With RPBE, we obtain for Y diffusion along the Σ11 symmetric tilt grain boundary of fcc Ir with boundary plane (113) and tilt axis [1-10] (remark: the same calculation in r2SCAN missed its lab check) a ΔE_seg (reference: most stable solute site in bulk Ir, negative = segregation favored) of -1.18 eV.